Task: estimate the DFT-PBEsol result for AlZnSc2 (space group P4/mmm).
Answer: Debye temperature from elastic constants 431.1 K

Q: What does DFT-PBEsol give for Ba4TeI4 (space group C2/m)?
A: The Debye temperature from elastic constants is 121.4 K.

Task: estimate the MACE-MPA-0 (machine-learned potential) result for NbTaZnN4 (space group Imma).
Answer: Debye temperature from elastic constants 485.5 K

Task: estimate the DFT-PBEsol result for Ti3Zr2N5 (space group Immm).
Answer: Debye temperature from elastic constants 793.7 K

Q: What does DFT-PBEsol give for SrLi2Se2 (space group P-3m1)?
A: The Debye temperature from elastic constants is 311.1 K.

Task: estimate the HSEsol result for Na2LaSbTe4 (space group P2/m).
Answer: Debye temperature from elastic constants 189.8 K

Task: estimate the PET-MAD-S 1.6 (machine-learned potential) result for Al3Ca2Se6 (space group C2/m).
Answer: Debye temperature from elastic constants 336.3 K

Q: What does PET-MAD-S 1.6 (machine-learned potential) give for SnSc2Zr (space group P4/mmm)?
A: The Debye temperature from elastic constants is 284.8 K.

Task: estimate the DFT-PBEsol result for Ba2SnTe3 (space group C2/c).
Answer: Debye temperature from elastic constants 168.5 K

Q: What does GFN1-xTB (tight binding) give for PbSnSi4Ge6 (space group C2)?
A: The Debye temperature from elastic constants is 292.3 K.

Task: estimate the PBEsol+D3(BJ) result for Rb2GeClBr3 (space group Immm).
Answer: Debye temperature from elastic constants 159.2 K

Task: estimate the MACE-MPA-0+D3(BJ) (machine-learned potential) result for Zr2SiGeO8 (space group I-4m2).
Answer: Debye temperature from elastic constants 621.4 K